First-principles data

vacancy-ordered double perovskite Rb2SnCl6 in Fm-3m by PBEsol → total (electronic + ionic) dielectric constant 7.6
LaSi2NbO8 in I-4m2 by PBEsol → total (electronic + ionic) dielectric constant 17.2
BaO3Zr in I4/mcm, -1.5% biaxial strain in the (001) plane by r2SCAN → total (electronic + ionic) dielectric constant 43.4; vs measured: unstrained BaO3Zr (perovskite, Pm-3m): static permittivity = 40 (ceramic)
BiTaO4 in P-1 by PBEsol → total (electronic + ionic) dielectric constant 56.3; vs measured: BiTaO4 (phase not stated): static permittivity = 43.5 (ceramic, microwave frequency)
AlAsBa2O6 in Fm-3m by PBEsol (remark: doubtful) → total (electronic + ionic) dielectric constant 25.1
CuInSe2 in I-42m by r2SCAN+D4 → total (electronic + ionic) dielectric constant 10.6; vs measured: CuInSe2 (I-42d): static permittivity = 13.6
Al2AsCd4N8P in Pm by r2SCAN (remark: doubtful) → total (electronic + ionic) dielectric constant 10.7
Ba3HfO9Sn2 in P-3m1 by PBEsol → total (electronic + ionic) dielectric constant 24.0
LaO9Sc5 in Cm, -2.4% uniaxial strain along [010] by r2SCAN → total (electronic + ionic) dielectric constant 21.5
CaCl6GeNa2 in R3, -1.5% biaxial strain in the (0001) plane by r2SCAN → total (electronic + ionic) dielectric constant 13.9
BaAu2O2 in I41/amd by PBEsol → total (electronic + ionic) dielectric constant 21.4
H4KPd2Rb3 in Amm2 by r2SCAN → total (electronic + ionic) dielectric constant 9.0
B2O4SSc2Se in Cm by PBEsol → total (electronic + ionic) dielectric constant 15.2
AlLi2O4Y in I-42m by PBEsol → total (electronic + ionic) dielectric constant 12.7
HfKO3 in C2/m by PBEsol → total (electronic + ionic) dielectric constant 11.7
AlGaSe3SrTe in Aem2 by PBEsol → total (electronic + ionic) dielectric constant 11.5